Q: What does r2SCAN give for Mn2AsTe (P-6m2)?
A: The gravimetric F2 uptake in the first step is 12.2 %.